Calculated properties

1. InGaZnO4 (amorphous, quench rate = 3 K/ps), O atom (bonded to 1 In, 1 Ga and 2 Zn; 3.23 Å from the defect) at an O vacancy (charge +2; the missing O was bonded to 1 In and 2 Ga; nearest metals Ga at 2.4 Å, Zn at 2.7 Å, Ga at 2.7 Å, In at 2.8 Å and Zn at 2.8 Å): LAK on r2SCAN geometries (remark: such values missed their lab check; a learned potential made the glass) ¹⁷O quadrupolar coupling constant C_Q -1.46 MHz